First-principles data

With harmonic transition-state theory on optB88-vdW//rev-vdW-DF2, we obtain for the reaction RhO(EtCp)* → Rh(EtCp)* + O* on Rh(100) (remark: the same calculation in rev-vdW-DF2 missed its lab check on barriers; a bond is so stretched that an adsorbate may be little more than its pieces) a log10 k_fwd (s⁻¹) at 200 °C of 8.8, a log10 k_fwd (s⁻¹) at 300 °C of 9.5 and a log10 k_fwd (s⁻¹) at 400 °C of 9.9. Calculations on the reaction Ru(hfac)2(CO)2* → Ru(hfac)2(CO)* + CO* on Ru(0001) precovered with 13.2 Al per nm² (1.59 nm² cell, hfac: hexafluoroacetylacetonate) with harmonic transition-state theory on rev-vdW-DF2 (remark: this method missed its lab check on clean surfaces' barriers; the surface itself rearranges; an adsorbed state may be short-lived; the search may have missed a lower arrangement of the layer; may be too fast, as any rise to the separated fragments isn't counted) yield a log10 k_fwd (s⁻¹) at 200 °C of 10.0, a log10 k_fwd (s⁻¹) at 300 °C of 10.4 and a log10 k_fwd (s⁻¹) at 400 °C of 10.7.